{"compound": "transition state of the gas-phase protolysis Nb((CH3)3CN)(N(CH3)2)3 + N2H4 → Nb((CH3)3CN)(N(CH3)2)2(NH2NH) + HN(CH3)2", "system": "via the spin-singlet route", "method": "ωB97X-D3(BJ)", "H-N distance (forming bond) [Å]": 1.40, "H-N Mayer bond order (forming bond)": 0.34}
{"compound": "the transition state of the gas-phase protolysis Rh(Me-amd)(CO)2 + CH3SH → Rh(CH3S)(CO)2 + HMe-amd", "system": "singlet path; HMe-amd: N,N'-dimethylacetamidine, Me-amd: N,N'-dimethylacetamidinate", "method": "ωB97X-D3(BJ)", "H-N distance (forming bond) [Å]": 2.62, "H-N Mayer bond order (forming bond)": 0.00}